Crystal	Symmetry	Method	Result
rock-salt ScSb	Fm-3m	r2SCAN+rVV10	L* 72; CIE 1976 a* coordinate 1; CIE 1976 b* coordinate 0.00; chroma (C*ab) 1
Fe4TmGe2	P4_2/mnm	r2SCAN meta-GGA	EFG Vzz (Fe) -0.71 ×10²¹ V/m²; iron electric field gradient (EFG) asymmetry parameter 0.98; EFG Vzz (Ge) -1.82 ×10²¹ V/m²; germanium electric field gradient (EFG) asymmetry parameter 0.22; Ge quadrupolar coupling constant CQ (absolute value) 8.61 MHz; highest nuclear quadrupole resonance frequency of germanium 1.43 MHz
CsSbP2O8	P-3	r2SCAN shifted to the HSE06 gap	long-wavelength refractive index 1.62; high-frequency relative permittivity 2.62; optical constant n at 589 nm 1.64; zero-frequency electronic birefringence Δn(0) 0.043; birefringence at a wavelength of 589 nm 0.049; Abbe number Vd 55
La2IrPdP2	P-6m2	r2SCAN meta-GGA	unscreened Drude plasma frequency ħω_p 3.46 eV; minimum unscreened plasma energy over polarizations 1.17 eV; ħω of the lowest plasmon 14.49 eV; αs (opaque sample) 51 %; luminous transmittance T_lum for a 10 nm thin film 47 %; width of the hyperbolic frequency range 0.02 eV
ZnMnLa2N	P4/mmm	r2SCAN meta-GGA	La 5d electron count per atom (filled states) 2.3; band center ε_5d − EF of occupied La states -1.95 eV; La 4f electron count per atom (filled states) 0.2; band center ε_4f − EF of occupied La states -1.75 eV; Mn 3d electron count per atom (filled states) 5.4; band center ε_3d − EF of occupied Mn states -3.09 eV
Fe2YSrO6	Pmn2_1	HSE06 hybrid DFT	computed lowest direct bandgap 0.13 eV
Cu2YBa2F11	P3_2	r2SCAN+U	F 2p electron count per atom (filled states) 5.7; F 2p-band center vs. VBM (occupied states) -1.97 eV
NaCl-type AmSb	-	r2SCAN+rVV10	reflectance at 450 nm 30 %; reflectance at 550 nm 30 %; reflectance at 633 nm 30 %; reflectance at 650 nm 30 %
Sc2Ba2Sb2S	I4/mmm	r2SCAN+rVV10	L* 64; CIE 1976 a* coordinate 3; CIE 1976 b* coordinate -2; chroma (C*ab) 3
Cu2CeNa2Te4	C2/m	r2SCAN+rVV10	magnetic moment 0.00 μB per atom
KTiIO6	P312	r2SCAN meta-GGA	average Bader volume of K 20.7 Å³; average Bader volume of Ti 7.0 Å³; average Bader volume of I 8.6 Å³; average Bader volume of O 16.2 Å³
Zr3Ni2IrZn3	P-62m	r2SCAN meta-GGA	Drude plasma frequency 3.33 eV; square root of the mean-square Fermi velocity 3.25 ×10⁵ m/s; ρ0 × λ 15.5 ×10⁻¹⁶ Ω m²; plasma frequency along the direction where it is lowest 3.28 eV; highest plasma frequency ωp in any direction 3.41 eV; electrical resistivity times electron mean free path (ρ·λ) for transport along the best axis 14.7 ×10⁻¹⁶ Ω m²